Calculated properties

amorphous GeO2, reaction Ge-O + HF → Ge-F + H-O of one molecule with one Ge-O bond, at one 1.76 Å bond picked as typical, with the attacked Ge bonded to O at 1.74, O at 1.76, O at 1.76 and O at 1.77 Å, and the leaving O to 2 Ge at an angle of 126° to the bond, in the product by r2SCAN+rVV10 (remark: a learned potential made the glass; the attacked bond doesn't fully break) → separation between the Ge under attack and the departing O 2.02 Å, internuclear distance r between the attacked germanium and the fluorine of the attacking molecule 1.80 Å, distance between the F of the molecule and the transferred H 2.11 Å, d(O_leaving–H_transferred) 1.01 Å